Calculated properties

| Compound | Symmetry | Theory | Theoretical density [g/cm³] | Energy above the lowest-energy combination of other phases [meV atom⁻¹] | Cohesive energy of the solid [eV/atom] |
|---|---|---|---|---|---|
| Nb3Rh3Cs2Te12 | P1 | r2SCAN+rVV10 | 5.82 | 22 | 4.11 |